DFT results

alpha-quartz SiO2, Ag-for-Si substitution (Ag(Si)), net spin 0 μB at charge -1 and 1 μB at charge -2 by DD-r2SCAN (remark: a lower electronic state was found; one vibration describes it poorly; such values missed their lab check) => Huang Rhys factor (charge -1, from the geometry of charge -2) 75, effective phonon energy (charge -1, along the -1/-2 configuration coordinate) 16 meV, Huang Rhys factor (charge -2, from the geometry of charge -1) 90, effective phonon energy (charge -2, along the -1/-2 configuration coordinate) 17 meV, emission width at 0 K (electron capture at charge -1) 0.50 eV, emission width at 0 K (hole capture at charge -2) 0.51 eV